DFT results

Calculations on C₁₅H₁₂FN₃O₂ (P1̄) with r²SCAN+rVV10 shifted to the HSE06 gap yield a refractive index at 589 nm (at 52° from a) of 1.58, a refractive index at 589 nm (at 34° from c) of 1.98 and a refractive index at 589 nm (at 37° from b) of 2.01. Calculations on NaGdTiO₄ (Pbcm) with r²SCAN shifted to the HSE06 gap yield a refractive index at 589 nm (along a) of 2.08, a refractive index at 589 nm (along b) of 2.04 and a refractive index at 589 nm (along c) of 2.01. With r²SCAN+rVV10 shifted to the HSE06 gap, we obtain for AgAlTeS (I2₁2₁2₁) a refractive index at 589 nm (along a) of 2.71, a refractive index at 589 nm (along b) of 2.76 and a refractive index at 589 nm (along c) of 2.76. Calculations on Hf₂TiO₆ (P4₂/mnm) with r²SCAN shifted to the HSE06 gap yield a refractive index at 589 nm (across c) of 2.16 and a refractive index at 589 nm (along c) of 2.28. With r²SCAN+rVV10 shifted to the HSE06 gap, we obtain for C7H16N2O9 (P21212) a refractive index at 589 nm (along a) of 1.46, a refractive index at 589 nm (along b) of 1.66 and a refractive index at 589 nm (along c) of 1.57. Calculations on SrHfS₃ (Pmc2₁) with r²SCAN shifted to the HSE06 gap yield a refractive index at 589 nm (along a) of 3.07, a refractive index at 589 nm (along b) of 3.17 and a refractive index at 589 nm (along c) of 3.17. Calculations on ZnAmCl₄ (I4₁/a) with r²SCAN+rVV10 shifted to the HSE06 gap yield a refractive index at 589 nm (across c) of 2.03 and a refractive index at 589 nm (along c) of 2.00. Calculations on Dy3WO6(BO3) (P63) with r²SCAN shifted to the HSE06 gap yield a refractive index at 589 nm (across c) of 2.04 and a refractive index at 589 nm (along c) of 2.08. Calculations on (NH4)2S2O5 (Pnma) with r²SCAN+rVV10 shifted to the HSE06 gap yield a refractive index at 589 nm (along a) of 1.74, a refractive index at 589 nm (along b) of 1.70 and a refractive index at 589 nm (along c) of 1.67. Calculations on CrF₃·3H₂O (R3m) with r²SCAN+U+rVV10 shifted to the HSE06 gap yield a refractive index at 589 nm (across c) of 1.51 and a refractive index at 589 nm (along c) of 1.46. Calculations on NaBiPaS4 (Imma) with r²SCAN+rVV10 shifted to the HSE06 gap yield a refractive index at 589 nm (along a) of 2.53, a refractive index at 589 nm (along b) of 2.49 and a refractive index at 589 nm (along c) of 2.51. With r²SCAN+rVV10 shifted to the HSE06 gap, we obtain for RbLaMgSe₃ (Cmcm) a refractive index at 589 nm (along a) of 2.36, a refractive index at 589 nm (along b) of 2.21 and a refractive index at 589 nm (along c) of 2.32.